DFT-r2SCAN run on LaSiZn3 [I4mm], neutral Zn on the Si site (Zn_Si), 25-atom host supercell, chemical potentials taken from the elemental phases finished: formation energy = 0.6 eV
DFT-PBEsol run on AlInTe3 [Cc], (0 1 0)-oriented surface, film thickness 6.4 Å finished: ionization potential = 5.2 eV
GFN1-xTB (tight binding) run on C3Ge7Si2 [Cm], neutral vacancy on the C sublattice (V_C) (site 3 of 3), 36 atoms per supercell finished: density of states within about 0.4 eV of the Fermi level = 0.152 states/eV per atom
DFT-HSE06 run on Mg2Pd9Ta [P4/mmm], neutral vacancy on the Pd sublattice (V_Pd) (site 4 of 4), 24-atom host supercell, chemical potentials taken from the elemental phases (remark: doubtful: it includes the strain energy of another functional's geometry) finished: formation energy = 2.0 eV
MACE-MPA-0 (machine-learned potential) run on Ni2Pd13 [P-1] finished: volume = 15 Å³ per atom
DFT-PBEsol run on Ca5Pt2 [P-1] finished: density of states within about 0.4 eV of the Fermi level = 0.543 states/eV per atom
SOGGA run on spinel Cu2GeO4 [I4_1/amd], Ga dopant on a Ge site (Ga_Ge), substitution level 1/4 finished: substitution energy = 0.4 eV
PET-OMat-S (machine-learned potential) run on AlRu4TaTi2 [R3m], Sc dopant on a Ta site (Sc_Ta), substitution level 1/4 finished: substitution energy = -0.1 eV